model SiOCH: methylated a-SiO$_{2}$, 2.8 Si-CH$_{3}$ nm⁻², 1.4 OH nm⁻², dicobalt hexacarbonyl tert-butylacetylene adsorbed, slab cell with a surface area of 1.45 nm² by transition-state theory on rev-vdW-DF2//r2SCAN+rVV10 (remark: not checked against measurements; one patch of a glass that a learned potential made; the slab may have a lower form) => common logarithm of k$_{des}$ in s⁻¹ for the molecularly adsorbed species leaving intact at 150 °C 12.0
TiN(111), with a full layer of O in the places of the next N, and H on one O in three, carrying the product of O-H* + MoO2Br2 → O-MoO2Br* + HBr, H2 adsorbed, 0.93 nm² cell by transition-state theory on rev-vdW-DF2//r2SCAN+rVV10 (remark: not checked against measurements; the reference surface relaxed to a lower form) => common logarithm of k$_{des}$ in s⁻¹ for the molecularly adsorbed species leaving intact at 150 °C 12.2, common logarithm of k$_{des}$ in s⁻¹ for the molecularly adsorbed species leaving intact at 250 °C 12.2, common logarithm of k$_{des}$ in s⁻¹ for the molecularly adsorbed species leaving intact at 350 °C 12.1, common logarithm of k$_{des}$ in s⁻¹ for the molecularly adsorbed species leaving intact at 450 °C 12.1